First-principles data

| compound | symmetry | functional | formation enthalpy [eV atom⁻¹] |
|---|---|---|---|
| monoclinic K<sub>2</sub>SrPaTe<sub>4</sub> | P2/m | r2SCAN+rVV10 | -1.44 |
| trigonal Ta<sub>2</sub>Rh<sub>3</sub>Zn | P-3m1 | r²SCAN | -0.51 |
| tetragonal NiRh<sub>4</sub>AuGa<sub>2</sub> | P4/mmm | r²SCAN | -0.30 |
| monoclinic Sr<sub>2</sub>AgSi<sub>2</sub> | C2/m | r²SCAN | -0.45 |
| PrPm5N6 | C2/m | r²SCAN | -1.64 |
| orthorhombic K<sub>2</sub>AuVSe<sub>4</sub> | Fddd | r2SCAN+rVV10 | -0.95 |
| cubic La<sub>12</sub>Co<sub>6</sub>Bi | Im-3 | r²SCAN | -0.14 |
| K2OsBr6 | C2/m | r2SCAN+rVV10 | -1.05 |
| Mn2Co2GeSi | Pmc21 | r²SCAN | -0.34 |
| orthorhombic NbVCo | Amm2 | r²SCAN | -0.11 |
| monoclinic VTe<sub>3</sub> | P2<sub>1</sub>/c | r2SCAN+rVV10 | -0.35 |
| hexagonal BaAg<sub>3</sub>Se<sub>3</sub> | P6<sub>3</sub>/m | r2SCAN+rVV10 | -0.66 |